DFT results

Q: What does GGA-PBEsol give for trigonal GaAl₂B₃N₆ (P3m1) (remark: without LO-TO splitting)?
A: The highest phonon wavenumber at q = 0 (without LO–TO splitting) is 1205 cm-1.